C₁₀H₆Ga₂F₄N₄ (space group C2/m) (+3% strain along the [001] axis, no transverse cell relaxation) was studied in HISS (remark: doubtful), where its hole mass (harmonic mean over directions) equals 2.937 m_e.

Within DFT-PBEsol, CaV₂O₆ (calcium metavanadate) (space group P3̄1m) is found to have a volume of 11.6 Å³ per atom.

Within rev-vdW-DF2, BaIPb (space group R3̄m) is found to have an elastic constant C44 of 9.43 GPa and a Poisson's ratio (Hill average) of 0.307.

Within rVV10, Se₆TaTi₂ (space group C2/m) (using the TaSn₂Se₆ cell parameters) is found to have a net moment of 0.09 μB per atom.

Within DFT (r2SCAN), RbCaSbBr6 (space group P-31m) is found to have a calculated band gap of 1.23 eV.

Within DFT-PBEsol, Cu6SiO8 (space group Fm-3m) (at 6 GPa) is found to have a density of states within about 0.4 eV of the Fermi level of 0.417 states/eV per atom.

Within MS2, Bi₂CaS₄ (space group I422) is found to have a volume of 25.5 Å³ per atom.

Within PBEsol+DMFT, Al₃Fe₂Mn (space group Cmmm) (4 GPa) is found to have a largest lasting moment of a d shell in the paramagnet of 2.363 μB and a largest instantaneous moment of a d shell of 2.767 μB.

Within MS2, a 2D sheet of Ga₄S₂SeTe (remark: doubtful) is found to have an ionization potential of 5.66 eV.

SSe₅Te₄Ti₅ (space group P3m1) (using the Hf₅SSe₅Te₄ cell parameters) was studied in r2SCAN+D3(BJ), where its mean distance to the nearest neighbour equals 2.649 Å and its mean distance from the Ti site to its 6 nearest neighbours equals 2.672 Å.

Within hybrid DFT (HSE06), Ir₃MoPt₂ (space group C2/m) is found to have a calculated band gap of 0.00 eV.

SbGaO3 (space group Pnma) was studied in PET-OMat-S (machine-learned potential), where its bulk modulus equals 146 GPa.

Within DFT (r2SCAN), BiCo₂MgO₆ (space group R3) is found to have a lattice constant a of 5.180 Å, a lattice constant c of 13.00 Å, a density of 7.374 g/cm³, a mean distance to the nearest neighbour of 1.952 Å, a shortest distance from Bi to its first shell of neighbours of 2.201 Å and a longest distance from Bi to its first shell of neighbours of 2.323 Å.

Within DFT (r2SCAN), NbB (niobium monoboride) (space group Pnma) is found to have a bulk modulus of 273 GPa.

Within hybrid DFT (HSE06), In4Al2P5As (space group P3m1) (+0.8% biaxial strain in the (0001) plane) is found to have a calculated band gap of 1.56 eV.

Within HISS, GaNi₄SbSn₂ (space group I4/mmm) is found to have a calculated band gap of 0.00 eV.